Simulation summary

the surface step H2O* + Cl* → HCl* + OH* on the Al/Co-terminated (110) face of CoAl was studied in harmonic transition-state theory on RPBE//rev-vdW-DF2, where its log10 of the forward rate constant in s⁻¹ (200 °C, per site at unit coverages) equals 1.5, its log10 of the forward rate constant in s⁻¹ (300 °C, per site at unit coverages) equals 3.5, its log10 of the forward rate constant in s⁻¹ (400 °C, per site at unit coverages) equals 4.8 and its log10 of the backward rate constant in s⁻¹ (300 °C, per site at unit coverages) equals 9.6.

The reaction O-H* + HfCp2Me2 → O-Hf(C5H5)2Me* + CH4 (HfCp2Me2 = bis(cyclopentadienyl)dimethylhafnium) on model native oxide of W: a-WO3, 4.1 OH nm⁻² (1.46 nm² cell) was studied in r²SCAN+rVV10 (remark: this method missed its lab check on barriers; a lower path may exist; one patch of a glass that a learned potential made), where its activation barrier (from the adsorbed state) equals 0.13 eV and its transition-state energy (relative to the separated reactants) equals -0.81 eV.

Within r²SCAN+rVV10, the reaction HfI4 → HfI3* + I* at a full inhibitor layer of butylphosphonic acid (bound by BuPO3H2 → PC4H10O3* + ½ H2; 5.7 per nm²), less one molecule per cell, on bare Ru(0001) (1.57 nm² cell) (remark: not checked against measurements; includes a rearrangement of the surface; the inhibitors move aside, over an unknown barrier; the reference layer relaxed to a lower form) is found to have a reaction energy (from the separated reactants to the adsorbed products) of -3.13 eV.

A C atom (in C2H6InO3; bonded to 3 H and In) of the adsorbed product of the step O-InMe2* + O3 → O-InMe(OOOMe)* (earlier: InMe3 binds at O-H and loses Me as CH4) on OH-terminated α-cristobalite SiO2(101) bearing 4.9 single Si–OH groups per square nanometer (coverage 0.61 per nm²) was studied in r²SCAN+rVV10 (remark: the product may have lower forms), where its bond length C-H equals 1.09 Å, its bond length C-In equals 2.12 Å and its height above the adsorbate-free surface's top heavy atom equals 2.4 Å.

Within DFT-PBEsol, an Rh vacancy in the (100) surface of fcc Rh (in a larger cell of 175 sites, ideal cut) (remark: the same calculation in r2SCAN missed its lab check on pure metals' adatoms) is found to have a migration barrier of 1.08 eV.

Within DFT-r2SCAN, interstitial O next to interstitial O in beta-Ga2O3 (C2/m) (charge +2, at a 3-fold site of O, C1 symmetry, local vibrational mode: the 2nd highest of 2, shared by the defect's O and O) (remark: its lab check passed, but had no case like this) is found to have an isotope shift of the harmonic wavenumber (¹⁸O in place of ¹⁶O at both of the defect's O) of -26.5 cm-1.

Within DD-r²SCAN, an O monovacancy next to F replacing O in baddeleyite-type HfO2 (on the O site with 3 Hf neighbours at a mean 2.08 Å and the O site with 3 Hf neighbours at a mean 2.08 Å, net spin 1 μB at charge +2 and 0 μB at charge +1, in a metastable form at charge +1) (remark: the pair isn't bound at some charges; such values missed their lab check) is found to have a vertical emission energy if radiative (electron capture at charge +2) of 1.09 eV and a vertical photoionization energy (electron release from charge +1) of 3.26 eV.

Within HISS, an O vacancy holding one H in amorphous In-Zn oxide (In:Zn = 1:3) (Fermi level at the conduction band minimum, against ½O2 and ½H2) (remark: a learned potential made the glass; not checked against measurements) is found to have a standard deviation over sites of the formation energy (charge +1) of 0.38 eV.

a regular O atom near the interface of amorphous HfO2 on amorphous In2O3 (5.5 Å into the amorphous HfO2 from interface 2, total charge +1, reaction: O-H → H on another O, sought towards the channel's middle) was studied in DFT-r2SCAN (remark: one path at one site in one model; the reactants have a lower arrangement; only H's modes are counted; not checked against measurements), where its zero-point correction to the forward barrier (with hydrogen) equals -0.135 eV, its zero-point correction to the forward barrier (with deuterium) equals -0.096 eV, its zero-point correction to the reverse barrier (with hydrogen) equals -0.134 eV, its zero-point correction to the reverse barrier (with deuterium) equals -0.095 eV, its zero-point correction to the reaction energy (with hydrogen) equals -0.001 eV and its zero-point correction to the reaction energy (with deuterium) equals -0.001 eV.

Within DFT-r2SCAN, a vacancy on the Al sublattice at a superlattice intrinsic stacking fault on the (111) plane in cubic Al3Sc (Pm-3m) (with a shift of 1/3[-1-12]) (remark: not checked against measurements; the reference site may not be converged) is found to have a segregation energy (on the site nearest the fault plane, negative if bound) of -0.248 eV.

Within optB86b-vdW on r²SCAN geometries, Si replacing W in hexagonal WC (P-6m2) (remark: not checked against measurements) is found to have a solution energy (against bulk Si and bulk W) of 4.34 eV.

Within a collision-limit estimate on CCSD(T)//PBE0-D3(BJ), the gas-phase reaction Ru(C6H6)(C4H6) → Ru(C4H6) + C6H6 (C4H6: butadiene) (remark: not checked against measurements) is found to have a log10 of an upper bound on the high-pressure rate constant in s⁻¹ (200 °C) of -17.4, a log10 of an upper bound on the high-pressure rate constant in s⁻¹ (300 °C) of -11.1 and a log10 of an upper bound on the high-pressure rate constant in s⁻¹ (400 °C) of -6.7.

An O atom (bonded to 3 Ga; 3.09 Å from the defect) at interstitial H (charge -1; as a hydroxyl; nearest metals Zn at 2.4 Å, Ga at 2.5 Å, Zn at 2.6 Å, Ga at 2.7 Å and Zn at 2.7 Å) in amorphous In-Ga-Zn-O (In:Ga:Zn = 1:2:1) was studied in HSE06 on r²SCAN geometries (remark: such values missed their lab check; a learned potential made the glass; it may ionize in a larger cell; metals trap two of the electrons, and in HSE06 such forms are almost never as stable as charge +1), where its quadrupole coupling C_Q of ¹⁷O equals 5.49 MHz.

Within PBEsol ΔSCF on r²SCAN+rVV10 geometries, a surface O atom (bonded to 3 Ir; level with the surface's top heavy atom; one of 4 alike) of (111) surface of iridium with 25% of its fcc hollows occupied by oxygen in a 2×2 superstructure is found to have a core-level O 1s binding energy (from the Fermi level, calibrated to one measured line) of 530.59 eV.

Within ωB97M-V//ωB97X-D3(BJ), the gas-phase dissociative electron attachment e⁻ + MgEt(NH2) → Mg(NH2) + C2H5⁻ (remark: not checked against measurements) is found to have a thermochemical threshold energy at 0 K of 2.76 eV.

a-In-Ga-O (In:Ga = 1:1) containing an O_i defect (mean over sites, Fermi level at the conduction band minimum, against ½O2) was studied in HISS (remark: a learned potential made the glass; not checked against measurements, and a related check on crystals missed), where its formation energy (charge 0) equals 1.03 eV and its formation energy (charge -2) equals -1.59 eV.

An In atom (bonded to 5 O and 1 H; to 6 O without the defect; 1.91 Å from the defect) at an O vacancy holding one H (charge +1; as H on metal; the missing O was bonded to 2 In and 1 Ga; nearest metals Ga at 1.6 Å, In at 2.2 Å, In at 2.6 Å, In at 3.2 Å and In at 3.6 Å) in amorphous In-Ga-Zn-O (In:Ga:Zn = 3:1:1) was studied in LAK on r²SCAN geometries (remark: such values missed their lab check, which had only other elements; a learned potential made the glass), where its quadrupole coupling C_Q of ¹¹⁵In equals -86 MHz.

fluorite-type PtSn2 (Fm-3m) (r2SCAN structure) was studied in r²SCAN + Boltzmann transport with a constant mean free path (remark: this method missed its lab check; the mean Hall coefficient's sign depends on the scattering that is assumed; the bands' parts of the mean Hall coefficient nearly cancel, so unequal scattering could change even its sign), where its ordinary weak-field Hall coefficient at 295 K (negative if electron-like) equals -1.16 ×10⁻¹⁰ m³/C.

Within r²SCAN-D4//ωB97X-D3(BJ), dissociative ionization of gaseous CrO2I2 into CrOI2 + O⁺ + 2 e⁻ by electron impact (remark: not checked against measurements; the double hybrid and the other functionals disagree) is found to have a thermochemical threshold energy at 0 K of 18.51 eV.

Within DFT-HSE06, one N atom replacing one O atom in a-InGaZnO4 cooled at a rate of 3 K ps⁻¹ (at an O site originally bonded to Ga at 1.85 Å, Zn at 2.03 Å, Zn at 2.07 Å, Zn at 2.09 Å) (remark: a learned potential made the glass; not checked against measurements, and a related check on crystals missed; one site in one model) is found to have a transition level above valence band (+1/-1) of 1.79 eV.

Within r²SCAN+rVV10, monoclinic Hf0.5Zr0.5O2, space group P21/c, doped with strontium (3.12% of cation sites) and containing 1.56% compensating oxygen vacancies (clamped to the polar phase's (001) plane at -3% biaxial strain, in its own lowest orientation, one quasi-random Zr16Hf15SrO63 cell) is found to have an effective coordination number of Sr of 5.4, a mean bond length of Sr of 2.382 Å, an effective coordination number of Hf of 6.5, a mean bond length of Hf of 2.098 Å, an effective coordination number of Zr of 6.5 and a mean bond length of Zr of 2.111 Å.

the gas-phase dissociative electron attachment e⁻ + SiMeCl → SiMe + Cl⁻ was studied in B2GP-PLYP-D3(BJ)//ωB97X-D3(BJ) (remark: not checked against measurements), where its thermochemical threshold energy at 0 K equals 0.97 eV.

Within ωB97M-V/SMD//B3LYP-D4, the aqueous cleavage of the Si-O bond of SiF3-OSiH3 (a cluster model of SiO2) by HF with H3O⁺ (3 further explicit waters, etchant at 1 mol/L, its parts already together, associative path) (remark: this method missed its lab check) is found to have a Gibbs energy of the reactant complex relative to the separated reactants (25 °C) of 25.1 kJ/mol, a Gibbs energy of the first transition state relative to the separated reactants (Si-F forms and H transfer, 25 °C) of 37.6 kJ/mol, a Gibbs energy of the first intermediate relative to the separated reactants (adduct, 25 °C) of 20.9 kJ/mol, a Gibbs energy of the second transition state relative to the separated reactants (H transfer, 25 °C) of 35.2 kJ/mol, a Gibbs energy of the second intermediate relative to the separated reactants (adduct, 25 °C) of 29.9 kJ/mol and a Gibbs energy of the third transition state relative to the separated reactants (Si-O breaks, 25 °C) of 42.4 kJ/mol.

Within ωB97X-D3(BJ), gaseous Rh(C2H4)(CO)⁺ (singlet, cation of: carbonyl(ethylene)rhodium) (remark: a ground state's spin is unsure) is found to have a shortest Rh-C distance (center to ligand) of 1.820 Å, a longest Rh-C distance (center to ligand) of 2.096 Å and a C-Rh-C2H4 angle of 90 degrees.

Within PBEsol on rescaled r²SCAN geometries, an additional O atom in a-TaC (in one cell, at the highest saddle of the easiest endless path, with nearby atoms Ta 1.95, Ta 1.96, Ta 1.99 Å away, without zero-point energy) (remark: not checked against measurements; the glass itself settled at a site, which makes this unsure; a most stable site has a host atom moved to another place, and a lower one may have been missed; for H in metallic glasses such barriers are mostly above the measured ones; a learned potential made the glass) is found to have an activation energy of diffusion of 3.35 eV.

gaseous CrCl (name: chromium monochloride) was studied in ωB97M-V//ωB97X-D3(BJ) (remark: not checked against measurements; a ground state's spin is unsure), where its adiabatic electron affinity equals 1.04 eV and its anion vertical detachment energy equals 1.22 eV.

Within r²SCAN+rVV10, initially clean Si(111)-(2×2) adatom–rest-atom surface after adsorption of 2.6 H atoms per nm² (1.53 nm² cell) (remark: a rebuilt layer, which a real surface needn't reach; from a provisional projection) is found to have a mean H-Si ICOHP (added H bonded to 1 Si) of -5.99 eV and a mean H-Si bond order ICOBI (added H bonded to 1 Si) of 0.92.

Within r²SCAN with HSE06 band edges, H replacing As in CuAu-ordered GaAlAs2 (an ordered alloy) is found to have a zero phonon line (electron capture at charge +2) of 1.06 eV, a relaxation energy (electron capture at charge +2) of 0.39 eV, a mean phonon energy (electron capture at charge +2) of 29 meV, a lower bound on the Huang Rhys factor (electron capture at charge +2) of 13.6, a classical barrier to nonradiative capture (electron capture at charge +2) of 0.29 eV and an emission width at 300 K (electron capture at charge +2) of 0.35 eV.

The reaction O-H* + Ru(EtCp)2 → O-Ru(EtCp)* + EtCpH (Ru(EtCp)2 = bis(ethylcyclopentadienyl)ruthenium) at a full inhibitor layer of 3-hexyne (bound by hexyne + H* → C6H11*; 3.0 per nm²) on hydroxylated m-ZrO2(-111), bridging OH coverage 4.5 nm⁻² (1.33 nm² cell, gas at 10 Pa) was studied in transition-state theory on HSE06-D3(BJ)//r²SCAN+rVV10 (remark: not checked against measurements; from a constrained structure, not a true saddle; the final products' energy is unknown; with estimated vibrations), where its log10 of the net rate per site in s⁻¹, ignoring competing reactions (150 °C) equals -63.9, its log10 of the net rate per site in s⁻¹, ignoring competing reactions (250 °C) equals -52.1 and its log10 of the net rate per site in s⁻¹, ignoring competing reactions (350 °C) equals -44.0.

C on N's site next to C on N's site in β-Si3N4 (P63/m) (charge 0, on the N site with 3 Si at 1.73 Å, atom: C with 1 C at 1.70 Å and 3 Si at 1.88 Å, part of the defect) was studied in HSE06 ΔSCF on r²SCAN geometries (remark: such values missed their lab check), where its core-level C 1s binding-energy shift (relative to C on Si's site at charge 0) equals -6.05 eV.

gaseous SiMe3(NCO)⁺ (doublet, cation of: (isocyanato)trimethylsilane) was studied in ωB97X-D3(BJ), where its largest C-Si-N angle equals 115 degrees.

Within B2GP-PLYP-D3(BJ)//ωB97X-D3(BJ), gaseous PBr (name: phosphorus monobromide) (remark: not checked against measurements) is found to have a vertical ionization energy of 9.04 eV, an adiabatic ionization energy of 8.94 eV, a vertical electron affinity of 1.05 eV, an adiabatic electron affinity of 1.20 eV and an anion vertical detachment energy of 1.29 eV.